{"formula": "CaLaRh₂", "sg": "P4/mmm", "xc": "DFT (r2SCAN)", "length of lattice vector a [Å]": 4.803, "lattice parameter c [Å]": 3.649}
{"formula": "V2AlC MAX phase", "sg": "P63/mmc", "case": "Se substituting for C, 1 in 8", "xc": "r2SCAN+SOC", "energy of substitution [eV]": 4.24}
{"formula": "BaCu₂HfSe₄(001)", "sg": "I222", "case": "slab thickness = 8.5 Å", "xc": "DFT (r2SCAN)", "ionization potential (IP) [eV]": 5.42}
{"formula": "VCoGe(100)", "sg": "Pnma", "case": "slab thickness = 6.0 Å", "xc": "DFT (PBEsol)", "theoretical energy band gap [eV]": 0.00}